hydrogenated amorphous carbon (a-C:H) with 36% H (modelled as C96H54), reaction C=C + HF → C(F)-CH of one molecule with one C=C bond, at one 1.37 Å bond picked for a low product, with the attacked C bonded to 1 H and 2 C, and the double bond's other C to 3 C at angles of 108° and 127° to the bond, at the transition state / r2SCAN+rVV10 (remark: the glass is a bond-switching model) / attacked-C Bader charge -0.04 e / Bader charge of the double bond's other C -0.16 e / q_Bader(F of the molecule) -0.77 e / net atomic charge of the transferred H from Bader analysis 0.36 e